Calculated properties

Compound; Space group; Method; Remark; Energy of mixing from SnPS3 and SnAsS3 in the R-3 structure [meV/atom]
rhombohedral Sn₂AsPS₆; R3, no. 146; mBEEF; doubtful: it includes the strain energy of another functional's geometry; -1.013